{"formula": "amorphous Si3N4, surface groups: 4.3 NH2/nm² + 4.3 NH/nm²", "case": "reaction [C2H3O2]* + Ru(EtCp)(NC4H4) → EtCp* + [C2H3O2]Ru(NC4H4) (Ru(EtCp)(NC4H4) = (ethylcyclopentadienyl)(pyrrolyl)ruthenium) at a full inhibitor layer of acetic acid (bound by AcOH + NH2* → C2H3O2* + NH3; 4.3 per nm²), 10 Pa gas pressure, 1.16 nm² cell", "xc": "transition-state theory on r2SCAN+rVV10", "remark": "not checked against measurements; from a constrained structure, not a true saddle; its edge-sharing tetrahedra may be unusually reactive; one patch of a glass that a learned potential made; the final products' energy is unknown; the slab has a lower form; with estimated vibrations", "log10 of the net rate per site in s⁻¹, ignoring competing reactions (150 °C)": -58.4, "log10 of the net rate per site in s⁻¹, ignoring competing reactions (250 °C)": -47.6, "log10 of the net rate per site in s⁻¹, ignoring competing reactions (350 °C)": -40.2}
{"formula": "bare TiN(100)", "case": "reaction RuCp2 → C10H9Ru* + H* (by C-H scission, with the H going to the surface's N; RuCp2 = bis(cyclopentadienyl)ruthenium) at a full inhibitor layer of aniline (bound by aniline → C6H6N* + ½ H2; 4.5 per nm²), 1.78 nm² cell, gas at 10 Pa", "xc": "transition-state theory on r2SCAN+rVV10", "remark": "not checked against measurements; from a constrained structure, not a true saddle; its electronic state is in doubt; the final products' energy is unknown; with estimated vibrations", "log10 of the net rate per site in s⁻¹, ignoring competing reactions (150 °C)": -49.4, "log10 of the net rate per site in s⁻¹, ignoring competing reactions (250 °C)": -39.9, "log10 of the net rate per site in s⁻¹, ignoring competing reactions (350 °C)": -33.4}
{"formula": "amorphous Al2O3 with 7.2 OH/nm²", "case": "reaction WF6 → WF5* + F* at a full inhibitor layer of bis(dimethylamino)dimethylsilane (bound by SiMe2(NMe2)2 + H* → SiC4H12N* + C2H7N; 1.8 per nm²), 10 Pa gas pressure, 1.11 nm² cell", "xc": "transition-state theory on r2SCAN+rVV10", "remark": "not checked against measurements; a product has no bond to the surface, and might desorb; a surface atom is drawn up, over an unknown barrier; from a constrained structure, not a true saddle; one patch of a glass that a learned potential made; other bonds change too; the slab has a lower form; the top may be a constrained point on the way into the layer; with estimated vibrations", "log10 of the net rate per site in s⁻¹, ignoring competing reactions (250 °C)": 0.6, "log10 of the net rate per site in s⁻¹, ignoring competing reactions (400 °C)": 0.5, "log10 of the net rate per site in s⁻¹, ignoring competing reactions (550 °C)": 0.0}
{"formula": "bare W(110)", "case": "reaction [C2H3O2]* + Ta(NMe2)5 → NMe2* + [C2H3O2]Ta(NMe2)4* (Ta(NMe2)5 = pentakis(dimethylamido)tantalum) at a full inhibitor layer of acetic acid (bound by AcOH → C2H3O2* + ½ H2; 7.4 per nm²), less one molecule per cell,, 1.48 nm² cell, gas at 10 Pa", "xc": "transition-state theory on optB88-vdW//r2SCAN+rVV10", "remark": "not checked against measurements; from a constrained structure, not a true saddle; the final products' energy is unknown; with estimated vibrations", "log10 of the net rate per site in s⁻¹, ignoring competing reactions (150 °C)": -93.7, "log10 of the net rate per site in s⁻¹, ignoring competing reactions (250 °C)": -77.0, "log10 of the net rate per site in s⁻¹, ignoring competing reactions (350 °C)": -65.6}